Q: What does HSE06 give for rhodium incorporated on the hafnium sublattice (Rh_Hf) in monoclinic hafnium dioxide in P21/c (charge -2, spin 1/2, about C1 symmetry, nucleus: O with 2 Hf at 2.00 to 2.09 Å and 1 Rh at 2.12 Å, 2.12 Å from the atom with the most spin)?
A: The ¹⁷O A-tensor eigenvalue of smallest magnitude is -17.2 MHz, the ¹⁷O A-tensor eigenvalue of intermediate magnitude is -17.3 MHz, the ¹⁷O HFC principal value A_ii (greatest in magnitude) is -24.0 MHz and the core-polarisation term of the isotropic ¹⁷O HFCC is 0.95 MHz.

Q: What does HSE06 give for Be on Al's site next to a vacancy of N in wurtzite AlN in P63mc (charge -1, spin 1/2, about Cs symmetry, nucleus: Al with 3 N at 1.92 to 1.96 Å, 2.98 Å from the atom with the most spin, mean of 2 alike) (remark: the sign means little, as η is near 1)?
A: The quadrupole coupling constant C_Q(²⁷Al) is 5.10 MHz and the nuclear quadrupole coupling asymmetry η is 0.94.

Task: estimate the rev-vdW-DF2 result for an ordered monolayer of the amine C10H6F17N (R-NH2 → RNH2*, R = 1H,1H,2H,2H-perfluorodecyl) on pristine (110) face of RuAl (3.19 molecules/nm², 2 per cell) (remark: not checked against measurements; r2SCAN+rVV10's magnetism here may be an artefact).
Answer: energy change per molecule on reaction of the gas with the uncoated surface (negative if energy is released) -1.79 eV, reaction energy per unit area relative to the uncoated surface and gas-phase molecules (negative = favorable) -5.7 eV/nm² and φ (uncoated substrate) 4.97 eV

Q: What does r2SCAN+rVV10 give for the band of the O-H stretch of hydrogen-bonded OH bonded to Si (the lower in wavenumber of 2 such; one mode per cell) at the reacting site before the step O-H* + SiMe3(NC4H8) → O-SiMe2(NC4H8)* + CH4 on a-SiO2 surface at a coverage of 4.1 OH/nm² (simulation cell of 1.5 nm²) (remark: such values missed their lab check in r2SCAN+rVV10; one small patch, and a learned potential made the glass; rough for a hydrogen-bonded group)?
A: The anharmonic frequency (Morse estimate) is 3277 cm^-1.

Q: What does HSE06 give for a pair made of scandium incorporated on the silicon sublattice and a carbon-on-silicon antisite (Sc_Si–C_Si) in 4H-silicon carbide (most favourable atomic arrangement for each defect charge) (remark: its two charges lie on unlike sites or axes; not checked against measurements)?
A: The defect level E(0/-1) − E_v, hydrostatic strain with ΔV/V₀ = -1.5% is 1.036 eV, the defect level E(0/-1) − E_v, hydrostatic strain with ΔV/V₀ = +1.5% is 1.242 eV, the CTL (0/-1) referenced to the valence band edge, -2% in-plane biaxial strain on (001) is 0.758 eV, the CTL (0/-1) referenced to the valence band edge, +2% in-plane biaxial strain on (001) is 1.385 eV, the (0/-1) charge transition level above the VBM at -1% strain under uniaxial stress along [100], most favorable defect orientation is 1.085 eV and the (0/-1) charge transition level above the VBM at +1% strain under uniaxial stress along [100], most favorable defect orientation is 1.187 eV.

Q: What does rev-vdW-DF2 give for PFO adsorbed on Rh(100)?
A: The net atoms-in-molecules (AIM) charge of the adsorbate is -0.26 e, the adsorption-induced work function change at a coverage of one adsorbate per 1.16 nm² is 0.20 eV and the top harmonic vibrational frequency of the adsorbed species is 835 cm^-1.

Task: estimate the PBEsol on r2SCAN geometries result for Os migration by the vacancy mechanism in NbAl3 in I4/mmm (on Al's site, paired with a vacancy of Al) (remark: the same calculation in r2SCAN missed its lab check).
Answer: diffusion activation energy at constant vacancy concentration 1.15 eV

Task: estimate the HSE06 result for a regular As-As bond with added O near the interface of Al2O3 on As-terminated In0.5Ga0.5As(001) (1.2 Å into the In0.5Ga0.5As from interface 1, the upper As-terminated (001) face of In0.5Ga0.5As against Al2O3) (remark: one site in one model).
Answer: total spin magnetization in charge state +2 0.00 μ_B, closest-neighbor bond length of the O atom, to As, charge state +2 1.738 angstrom and partial charge of the oxygen atom from intrinsic atomic orbitals, charge state +2 -0.85 e

Task: estimate the r2SCAN result for the 10 O atoms (those within 4 Å of the defect) at an O vacancy (charge +2; the missing O was bonded to 1 Ga and 3 Zn; nearest metals Zn at 2.1 Å, Zn at 2.3 Å, Zn at 2.5 Å, Ga at 3.1 Å and Zn at 3.3 Å) in gallium zinc oxide (amorphous, 1 Ga per 2 Zn) (remark: not checked against measurements; a learned potential made the glass; includes a lasting rearrangement of the glass; without the cell's charged background, about 0.2 eV higher per unit of positive charge).
Answer: average initial-state O 1s BE shift vs. the same atoms in the defect-free cell 0.36 eV

Q: What does r2SCAN give for an In atom (bonded to 6 O at 2.09 to 2.25 Å) in In2O3 with an amorphous structure (defect-free quenched configuration #7) (remark: such values missed their lab check, which had only other elements; a learned potential made the glass)?
A: The nuclear quadrupole interaction constant C_Q(¹¹⁵In) is -118 MHz and the asymmetry parameter of the nuclear quadrupole interaction is 0.29.

Q: What does HSE06 give for an O vacancy near the interface of amorphous Y2O3 on amorphous SiO2 (5.3 Å into the amorphous Y2O3 from interface 1, at a site bonded to 3 Y) (remark: one site in one model; a lower structure may be missing; this method missed its lab check)?
A: The effective electron correlation energy, U_eff, of the defect in charge state +1 is 0.54 eV.

Task: estimate the r2SCAN-D4/SMD//B3LYP-D4 result for the oxidation of the Ge-Si bond of GeH3-SiH3, a molecular model of SiGe, by CH₃C(O)OOH with HF in aqueous solution (+3 explicit H2O, [preassociated etchant] = 1 M, one-step oxidation) (remark: this method missed its lab check; ωB97M-V's barriers for Ge and SiGe are far above those from measured etch rates).
Answer: Δ‡G at 25 °C (greatest increase from the reactants or any preceding local minimum) 74.6 kJ/mol and log10 of the per-bond transition state theory rate in s⁻¹ at 25 °C with 1 M preformed etchant complex -0.3

Q: What does DD-PBE0 on HSE06 geometries give for vanadium (V, which isn't a vacancy) on Si's site in β-Si3N4 in P63/m (charge -2, spin 3/2, about Cs symmetry, nucleus: N with 2 Si at 1.66 Å and 1 V at 2.00 Å, 2.0 Å from the atom with the most spin)?
A: The a_iso(¹⁴N) is -3.78 MHz, the ¹⁴N dipolar HFCC A_dip (A∥ = A_iso + 2A_dip) is -0.06 MHz, the C_Q(¹⁴N) is 1.40 MHz and the net spin within the atom's Voronoi cell is 0.054 electrons.

Q: What does RPBE on r2SCAN geometries give for Mo migration by the vacancy mechanism in AuAl2 in Fm-3m (on Al's site, paired with a vacancy of Al)?
A: The Mo magnetic moment at the saddle point is 2.20 μ_B.

Task: estimate the harmonic transition-state theory on RPBE//rev-vdW-DF2 result for the reaction HCOOH* → HCOO* + H* on Ru(0001) precovered with 1.3 chd per nm² (1.59 nm² cell, chd: 1,3-cyclohexadiene) (remark: the search may have missed a lower arrangement of the layer).
Answer: log10 of the forward rate constant in s⁻¹ at 200 °C 12.0, log10 of the forward rate constant in s⁻¹ at 300 °C 12.2, log10 of the forward rate constant in s⁻¹ at 400 °C 12.4 and log10 k_b (s⁻¹ per site, unit coverages) at 300 °C 3.8

Q: What does HSE06 give for interstitial H near the interface of pseudomorphic Ge on Si(001) (4.1 Å into Si from interface 1, 2 Si bonds at q = +1, 1 Si bonds at q = -1) (remark: one site in one model; one charge is only metastable; its depth differs with its charge; this method missed its lab check; includes rebonding)?
A: The configuration coordinate displacement ΔQ for the +1/-1 transition is 5.2 amu^½ Å.

Task: estimate the optB88-vdW//rev-vdW-DF2 result for the reaction SiClN(C(CH3)(NCH(CH3)2))(CH(CH3)2)* → SiN(C(CH3)(NCH(CH3)2))(CH(CH3)2)* + Cl* on Co/Si-terminated CoSi2(110) (remark: not checked against measurements).
Answer: ΔE_rxn (species adsorbed separately) -0.42 eV

Task: estimate the PBE0-D3(BJ)//ωB97X-D3(BJ) result for the reactant adduct in the vapor-phase protolysis step Ta(CH3O)2(NH2)3 + NH3 → Ta(CH3O)(NH2)4 + CH3OH (spin-zero state) (remark: not checked against measurements).
Answer: enthalpy change from the free reactants at 298 K -22.1 kJ/mol

Task: estimate the r2SCAN + harmonic transition-state theory result for F migration by the interstitial mechanism in ZrSi2 in Cmcm (in the fastest direction, along [100], under 1 bar each of HF and H2, as if the solution stayed dilute and no compound formed) (remark: not checked against measurements).
Answer: log10 permeability in atoms/(m·s) at 100 °C -15.5, log10 permeability in atoms/(m·s) at 400 °C -0.6 and log10 permeability in atoms/(m·s) at 800 °C 6.4

Task: estimate the HSE06 on r2SCAN geometries result for an O atom (bonded to 2 In and 1 Ga; 2.73 Å from the defect) at an O vacancy with one H 2.7 Å away (charge -1; as H on metal; the missing O was bonded to 4 In; the metals nearest to the vacant site are In at 1.9 Å, In at 2.3 Å, In at 2.6 Å, In at 2.7 Å and In at 2.8 Å) in a-InGaZnO (In:Ga:Zn = 3:1:1) (remark: such values missed their lab check; a learned potential made the glass; it may ionize in a larger cell; metals trap two of the electrons, and in HSE06 such forms are almost never as stable as charge +1).
Answer: C_Q (e²qQ/h) of ¹⁷O 5.87 MHz

Q: What does HSE06-D3(BJ)//r2SCAN+rVV10 give for the etch step (*Ge)3GeBr + HCl(g) → (*Ge)2GeBrCl + *GeH (HCl breaking the Ge-Ge back bond) on H-terminated Ge(111) with one H per top-layer Ge atom (cell area 1.25 nm²) (remark: not checked against measurements)?
A: The energy of adsorption before the reaction step (negative if bound) is -0.26 eV and the E(product) − E(separated reactants) is 0.61 eV.

Q: What does r2SCAN on r2SCAN+rVV10 geometries give for HfS2 (P-3m1) with 1.04% of the S sites occupied by Cl (3.1×10²⁰ cm⁻³) (layered bulk, periodic dopants (q = 0), undoped r2SCAN+rVV10 cell, w/o SOC) (remark: not checked against measurements)?
A: The Fermi energy measured from the bottom of the conduction band in the dopant-free host with as many added electrons and a uniform neutralizing background is 0.075 eV.

Q: What does HSE06 give for substitutional niobium (Nb_C) in diamond (carbon) (charge -1, spin 1, about Td symmetry, nucleus: Nb with 12 C at 1.90 to 2.59 Å, part of the defect and with the most spin) (remark: transition-metal guests' couplings missed their lab check; much of the isotropic part may be the PAW potential's error; the PAW potential put a test molecule's isotropic part far off; the orbital term is left out, and may be large)?
A: The principal component of A(⁹³Nb) with the smallest absolute value is -94.1 MHz, the intermediate-magnitude principal value of the ⁹³Nb hyperfine tensor is -94.1 MHz, the ⁹³Nb HFC principal value (largest in magnitude) is -94.1 MHz and the core-polarization contribution to the ⁹³Nb isotropic hyperfine coupling constant is -31.3 MHz.

Q: What does HSE06 ΔSCF on r2SCAN geometries give for an O atom (of a hydroxyl; neighbours Ga at 1.83 Å (which has 4 O), Ga at 1.94 Å (4 O); H at 1.006 Å; 1.01 Å from the defect) at interstitial H (charge +1; as a hydroxyl; nearest metals Ga at 2.3 Å, Ga at 2.4 Å, Ga at 2.4 Å, Ga at 2.5 Å and Ga at 2.9 Å) in Ga2O3 with an amorphous structure (remark: a learned potential made the glass; without the cell's charged background, about 0.2 eV higher per unit of positive charge)?
A: The O 1s binding energy relative to the average for oxygen in the defect-free film is 1.15 eV.

Q: What does DD-PBE0 on HSE06 geometries give for a pair made of an oxygen vacancy defect and magnesium incorporated on the aluminum sublattice (Vac_O–Mg_Al) in θ-aluminium oxide in C2/m (charge 0, spin 1/2, on the O site with 3 Al at a mean 1.83 Å and the Al site with 6 O at a mean 1.93 Å, about C1 symmetry, nucleus: Al with 3 O at 1.74 to 1.78 Å, with the most spin) (remark: this charge is never the stable one; the isotropic part lacks core polarization)?
A: The a_iso(²⁷Al) is 530 MHz and the ²⁷Al anisotropic hyperfine constant b (A∥ = a + 2b) is 31.3 MHz.

Q: What does RPBE ΔSCF on r2SCAN+rVV10 geometries give for a C atom (bonded to 3 H and C; one of 2 alike) of intact adsorbed acetylacetone (enol) on bare Cu(100) (coverage 0.99 per nm²) (remark: its lab check passed, but had no case like this)?
A: The C 1s core-level binding energy relative to E_F (calibrated against one experimental peak) is 284.67 eV.

Q: What does ωB97X-D3(BJ) give for the protonolysis reaction Al(NH2)F2(g) + NH3(g) → Al(NH2)2F(g) + HF(g)?
A: The r(Al–F) of the reacting bond in the first reactant is 1.65 angstrom, the Mayer bond index for the Al-F bond that reacts in the first reactant is 1.11, the q_Hirshfeld(Al) in the first reactant is 0.75 e, the length of the reacting H–N bond in the second reactant is 1.01 angstrom and the H–N Mayer bond order in the second reactant (reacting bond) is 1.00.

Q: What does rev-vdW-DF2 give for splitting of Mo(CH2CHCH2)(CO)2* into co-products Mo(CH2CHCH2)(CO)* and CO* on the (111) face of molybdenum (remark: this method puts whole depositions too far uphill)?
A: The ΔE_rxn (species adsorbed separately) is 0.06 eV.

Task: estimate the r2SCAN on HSE06 geometries result for a pair made of carbon incorporated on the oxygen sublattice and carbon incorporated on the oxygen sublattice (C_O–C_O) in monoclinic zirconium oxide (charge -1, spin 1/2, on the O site with 4 Zr at a mean 2.21 Å and the O site with 3 Zr at a mean 2.09 Å, about C1 symmetry, nucleus: Zr with 5 O at 2.04 to 2.51 Å and 2 C at 2.14 to 2.18 Å, 2.18 Å from the atom with the most spin) (remark: this charge is never the stable one).
Answer: net spin within the atom's Voronoi cell 0.017 electrons

Task: estimate the r2SCAN result for an O atom (neighbours Ga at 1.80 Å (which has 4 O), Ga at 1.92 Å (4 O), In at 2.22 Å (6 O); 3.12 Å from the defect) at an O vacancy (charge 0; the missing O was bonded to 3 Ga; nearest metals Ga at 1.5 Å, Ga at 1.6 Å, Ga at 2.6 Å, In at 3.1 Å and Ga at 3.4 Å) in amorphous In-Ga oxide (In:Ga = 1:2) (remark: such values missed their lab check; a learned potential made the glass).
Answer: C_Q (e²qQ/h) of ¹⁷O -4.46 MHz and asymmetry parameter of the nuclear quadrupole interaction 0.77

Q: What does r2SCAN give for carbon incorporated on the oxygen sublattice (C_O) in cassiterite (stannic oxide) (magnetic moment 0 μB in charge state +4 and 1 μB in charge state +3, metastable configuration in charge states +4 and +3) (remark: it has rearranged away from the named sites; one charge is never the lowest (negative U); the same atoms are lower as another defect)?
A: The configuration coordinate displacement ΔQ for the +4/+3 transition is 3.19 amu^½ Å and the ΔR_max between charge states +4 and +3 is 0.21 angstrom.

Q: What does PBEsol give for anatase TiO2 with 1 In for Ti and 1 V for Ti in 16 formula units (lowest arrangement found, stress-free, space group P1, the ideal anatase cell's axes a ≤ b, single domain at 0 K and fixed strain) (remark: the same calculation in r2SCAN+rVV10 missed its lab check; the cell is polar, so this may be a frozen ferroelectric's response)?
A: The effective dielectric constant along the a axis over a ±1 MV/cm field range is 74.2, the induced polarization along the a axis at 1 MV/cm for the stiffer field polarity is 5.99 μC cm⁻², the dielectric energy density under 1 MV/cm applied in the less polarizable sense along a is 2.56 J/cm³, the a-axis polarisation induced by a field of 1 MV/cm in the more polarisable sense is 6.96 μC cm⁻² and the stored energy density ∫E dP from 0 to 1 MV/cm along a, in the softer sense is 2.83 J/cm³.